Task: estimate the PBEsol ΔSCF on r2SCAN+rVV10 geometries result for a C atom (in CH3Al; bonded to 3 H and Al) of reacted AlMe3 (split into CH3Al (on Co) and 2 × CH3 (on Co)) on bare Co(0001) surface (coverage 1.19 × 10¹⁴ cm⁻²) (remark: not checked against measurements; other products may be lower; the hole is probably overscreened in this small cell).
Answer: C 1s core-electron binding energy shift (ΔCEBE) relative to C attached to 3 H and Al in an isolated Al(CH3)3 molecule, once the adsorbate-free surface's work function is added -0.59 eV

Task: estimate the r2SCAN+rVV10 result for a short-circuited Pt(111)/wurtzite Al0.67Sc0.33N(0001)/Pt(111) capacitor (8 cation planes thick, ordered alloy with zigzag chains of the rarer cation, fcc Pt strained to fit the film, abrupt single-domain model, with 1/3 N added for each outermost cation at its top interface, polarized toward the top interface) (remark: not checked against measurements).
Answer: polarisation along the film normal at mid-thickness as a proportion of its bulk value 101 %

Task: estimate the RPBE on rescaled rev-vdW-DF2 geometries result for one Ta atom filling a monovacancy 2.2 Å beneath the W(110) surface (remark: the same calculation in rev-vdW-DF2 missed its lab check on pure metals).
Answer: energy to replace one tungsten atom with tantalum using the elemental solids as reservoirs -0.45 eV and segregation energy E_seg with respect to the same type of site at a depth of 4.4 Å (negative if this site is favoured) 0.03 eV

Q: What does PBEsol give for the band of the antisymmetric Si-O stretch of O bonded to two Si (one mode per cell) at the reacting site after the step O-H* + Si(nPr)Cl3 → O-Si(nPr)Cl2* + HCl on hydroxylated α-cristobalite SiO2(101) (single silanols, 4.9 OH/nm²) (supercell cross-section 1.6 nm²) (remark: not checked against measurements; the product may have lower forms; rough, from few k-points)?
A: The in-plane infrared intensity Ix + Iy per cell is 7.5 km/mol.

Q: What does r2SCAN + SOC give for AuTlSb (Pna21) (r2SCAN structure, axes c < a < b) (remark: without dispersion, so weakly bound layers or chains may lie too far apart)?
A: The ballistic conductance per unit area across the (001) plane is 0.0871 ×10¹⁵ S/m², the ballistic conductance per unit area across the (100) plane is 0.0807 ×10¹⁵ S/m², the ballistic conductance per unit area across the (010) plane is 0.124 ×10¹⁵ S/m², the ballistic conductance per unit area across the (110) plane is 0.0949 ×10¹⁵ S/m², the ballistic conductance per unit area across the (101) plane is 0.0921 ×10¹⁵ S/m² and the ballistic conductance per unit area across the (011) plane is 0.101 ×10¹⁵ S/m².

Q: What does transition-state theory on r2SCAN+rVV10 give for the reaction O-H* + Hf(NMe2)4 → O-Hf(NMe2)3* + HNMe2 (Hf(NMe2)4 = tetrakis(dimethylamido)hafnium) at a full inhibitor layer of trichloro(propyl)silane (bound by Si(nPr)Cl3 + H* → SiC3H7Cl2* + HCl; 2.5 per nm²) on a-HfO2 (6.7 OH/nm²) (1.19 nm² surface unit cell, gas-phase pressure of 10 Pa) (remark: not checked against measurements; a higher saddle may lie on the way; a surface atom is drawn up, over an unknown barrier; an unconfirmed saddle; one patch of a glass that a learned potential made; other bonds change too; the separated products may be too high; with estimated vibrations)?
A: The log10 of the net rate per site in s⁻¹ at 150 °C, for this reaction in the absence of competing ones is -19.3, the log10 of the net rate per site in s⁻¹ at 250 °C, for this reaction in the absence of competing ones is -16.9 and the log10 of the net rate per site in s⁻¹ at 350 °C, for this reaction in the absence of competing ones is -15.2.

Task: estimate the ωB97M-V/SMD//B3LYP-D4 result for the third transition state in the aqueous cleavage of the Si-N bond of Si(OH)3-NHSi(CH3)3 (a cluster model of SiCN) by F⁻ (3 further explicit waters, etchant at 1 mol/L, associative path; at this point: H transfer).
Answer: Si-N Wiberg bond order (bond to the leaving group) 0.39, intrinsic atomic orbital partial charge on the central silicon atom 1.87 e and intrinsic atomic orbital (IAO) charge of the departing nitrogen -0.92 e

Task: estimate the ωB97M-V/SMD//B3LYP-D4 result for water attack facilitated by H2SO4(aq) on the SiN_x model cluster Si(NH2)3-NHSiH3 with rupture of the Si–N bond (reactants plus 3 explicit H2O, preformed etchant complex conc. 1 M, associative mechanism) (remark: this method missed its lab check).
Answer: electronic energy of the seventh transition state relative to the separated reactants (Si-N breaks) -192.1 kJ/mol and E_elec(PC) rel. to isolated reactants -210.1 kJ mol⁻¹

Task: estimate the r2SCAN + a Boltzmann size-effect model result for Ca2MgPt2 (Immm) (monocrystalline with (101) top facet, current flow in the plane of that facet and normal to [11-1], zero surface specularity) (remark: not checked against measurements; its bulk resistivity comes from a calculation that missed its lab check).
Answer: electrical resistivity as a 5 nm thin film at 295 K 21.2 uOhm cm, electrical resistivity as a 10 nm thin film at 295 K 15.7 uOhm cm and electrical resistivity as a 20 nm thin film at 295 K 12.5 uOhm cm

Q: What does BEEF-vdW on rescaled rev-vdW-DF2 geometries give for the Si-terminated PtSi(011) surface with one Si atom at 1.9 Å depth replaced by Hf (b < a < c setting) (remark: the same calculation in rev-vdW-DF2 missed its lab check on pure metals)?
A: The energy to replace one silicon atom with hafnium using the elemental solids as reservoirs is 0.27 eV and the segregation energy E_seg with respect to the same type of site at a depth of 5.1 Å (negative if this site is favoured) is 0.05 eV.

Task: estimate the B2GP-PLYP-D3(BJ)//ωB97X-D3(BJ) result for the gas-phase dissociative ionization e⁻ + SiMe3(nPr) → SiMe3⁺ + nPr + 2 e⁻ (remark: not checked against measurements).
Answer: 0 K thermochemical limit for the reaction 9.88 eV

Q: What does ωB97M-V//ωB97X-D3(BJ) give for dissociative ionization of gaseous C2HF5 into CF3CHF + F⁺ + 2 e⁻ by electron impact (parent molecule: pentafluoroethane)?
A: The 0 K thermochemical limit for the reaction is 22.47 eV.

Q: What does HISS give for a +2 charged peroxide defect (self-trapped holes) in amorphous InGaZnO4 with a low density of 5.53 g cm⁻³ (on atoms within a few Å of an O site at the VBM, initially bonded to Zn (1.89 Å), Zn (1.91 Å) and In (2.13 Å)) (remark: a learned potential made the glass; not checked against measurements, and a related check on crystals missed; a single hole may be bound too weakly; one site in one model)?
A: The effective correlation energy U is 0.20 eV.

Q: What does r2SCAN + Landauer transport give for N at the Σ11 (113)[1-10] symmetric tilt grain boundary in fcc Cu (interstitial, 4.72 solute atoms per nm²) (remark: this method missed its lab check on pure metals' clean boundaries; may not be converged)?
A: The additional specific resistance due to the solute is 0.717 fΩ m², the RA product is 0.782 fΩ m², the mean probability of electron backscattering at the interface is 47.0 % and the Landauer conductance per unit cross-sectional area is 0.6013 ×10¹⁵ S/m².

Q: What does r2SCAN-D4//ωB97X-D3(BJ) give for the gas-phase ion-pair formation e⁻ + triazole → C2H2N3⁺ (SMILES C1=NC=N[N]1) + H⁻ + e⁻ (parent molecule: 1,2,4-triazole) (remark: not checked against measurements; a ground state's spin is unsure)?
A: The 0 K thermochemical limit for the reaction is 13.90 eV.

Q: What does r2SCAN ΔSCF give for an O atom (neighbours Zn at 1.98 Å (which has 5 O), Zn at 1.99 Å (5 O), Zn at 2.00 Å (5 O), In at 2.12 Å (5 O)) in amorphous multicomponent oxide with In, Ga and Zn cations in a mole ratio of 5:1:6 (pristine, quenched model 4) (remark: not checked against measurements; a learned potential made the glass)?
A: The XPS chemical shift ΔEb of the O 1s level relative to its mean in the defect-free film is 0.12 eV.

Q: What does harmonic transition-state theory on optB88-vdW//rev-vdW-DF2 give for the reaction CH3CH2CH2CH3* → CH3CH2CH2CH2* + H* on Si-terminated ZrSi2(021) (axes c < a < b) (remark: the same calculation in rev-vdW-DF2 missed its lab check on barriers; the barrier may be too low, as DFT didn't follow the whole path)?
A: The lg(k_fwd/s⁻¹) at 200 °C is -1.5, the lg(k_fwd/s⁻¹) at 300 °C is 0.7, the lg(k_fwd/s⁻¹) at 400 °C is 2.3, the log10 of the reverse rate coefficient in s⁻¹ per surface site at 300 °C, for unit coverages of the reacting species is -4.4 and the log10 of the reactive uptake coefficient per gas-surface collision at T = 300 °C is -10.9.

Q: What does scalar-relativistic r2SCAN give for a free pair of neutral aluminum and niobium atoms (Φ = V/VC, with VC the bare-nucleus Coulomb repulsion, lowest electronic state found) (remark: not checked against measurements)?
A: The screening function at an interatomic distance of 1.1 Å is 0.00978, the screening function at an interatomic distance of 1.2 Å is 0.00693, the screening function at an interatomic distance of 1.3 Å is 0.00488, the screening function at an interatomic distance of 1.4 Å is 0.00345, the screening function at an interatomic distance of 1.5 Å is 0.00237 and the screening function at an interatomic distance of 1.6 Å is 0.00159.

Q: What does r2SCAN+rVV10//rev-vdW-DF2 give for CN(ads) on Ru(10-11) (cell cross-section 0.93 nm^2)?
A: The ΔEf per adsorbate at θ = 9.7 nm⁻² (ref. CH4(g), NH3(g), H2(g)) is 2.26 eV and the ΔEf per adsorbate at θ = 10.8 nm⁻² (ref. CH4(g), NH3(g), H2(g)) is 2.48 eV.

Q: What does r2SCAN+rVV10 give for Au_Se in free-standing monolayer 2H-MoSe2 (remark: a lower bound, as the guest's own compounds aren't counted; not checked against measurements)?
A: The E_f (q = 0, Mo-rich, μ_Au = μ(fcc Au)) is 2.21 eV and the E_f (q = 0, Se-rich, μ_Au = μ(fcc Au)) is 3.23 eV.

Task: estimate the r2SCAN+rVV10//rev-vdW-DF2 result for the reaction SiClI* → SiI* + Cl* on Si-terminated TiSi(210) (axes b < c < a) (remark: not checked against measurements).
Answer: ΔE of reaction with adsorbates at infinite separation 0.06 eV

Task: estimate the optB88-vdW//r2SCAN+rVV10 result for H2 adsorbed on a full inhibitor layer of acetylacetone (enol) (bound by Hacac + NH2* → C5H7O2* + NH3; 3.4 per nm²) on amorphous Si3N4 with 4.3 NH2 and 4.3 NH per 100 Å² of surface (simulation cell cross-section 1.16 nm²) (remark: r2SCAN+rVV10 missed its lab check on layers' densities and losses; one patch of a glass that a learned potential made; the slab has a lower form).
Answer: E_ads of the molecule (negative = bound) -0.11 eV

Task: estimate the HSE06//r2SCAN+rVV10 result for the removal of one surface atom as GeI4(g) on partially I-substituted Ge(111):H (one H per top Ge atom, 7.2 H nm⁻² exchanged for I) (1.25 nm^2 surface supercell) (remark: not checked against measurements; an upper bound).
Answer: lowest-energy removal cost among the sites examined, any ligands taken off the surface 3.85 eV

Task: estimate the transition-state theory on ωB97M-V//r2SCAN+rVV10 result for Mo(CO)6 adsorbed on a full inhibitor layer of CF3COOH (bound by CF3COOH + OH* → C2O2F3* + H2O; 3.6 per nm²) on a-Al2O3 (7.2 OH/nm²) (1.11 nm² surface unit cell, gas-phase pressure of 10 Pa) (remark: not checked against measurements; one patch of a glass that a learned potential made; the slab has a lower form; with estimated vibrations).
Answer: log₁₀ of the equilibrium fractional surface coverage of the undissociated molecule at 250 °C, reactions excluded -7.1